First-principles data

r²SCAN+rVV10 predicts that the (331) surface of TlCsBr$_3$ (space group #225) has a surface energy of 0.22 J/m².